Simulation summary

1. Sn2NiPd [Pmn21], (100) slab, 7.7 Å slab: GGA-PBEsol surface formation energy 1.29 J/m²
2. PtZrSi [Pnma], (001) slab, 15.2 Å slab: PET-OMAD-S (machine-learned potential) surface formation energy 2.37 J/m²
3. Au2Mn [I4/mmm], (110) slab, 11.8 Å slab: GGA-PBEsol surface formation energy 1.22 J/m²
4. chalcopyrite SnMgP2, (110) slab, 6.3 Å slab: SevenNet-0+D3(BJ) (machine-learned potential) surface formation energy 0.83 J/m²